Simulation summary

AlCl4Cu [No. 112] | r2SCAN | rms vibrational amplitude of copper in the c direction at 298 K 0.190 angstrom | rms displacement of Cu perpendicular to c at 298 K 0.192 angstrom | rms vibrational amplitude of aluminum in the c direction at 298 K 0.135 angstrom | rms displacement of Al perpendicular to c at 298 K 0.145 angstrom | rms vibrational amplitude of chlorine in the c direction at 298 K 0.173 angstrom | rms displacement of Cl perpendicular to c at 298 K 0.170 angstrom
Al2AuCu2 [No. 12], Mössbauer hyperfine parameters of 197Au | r2SCAN | quadrupolar splitting for Au -1.45 mm/s | Vzz at the Au nucleus -12.3 ×10²¹ V/m² | EFG asymmetry parameter η at the Au site 0.82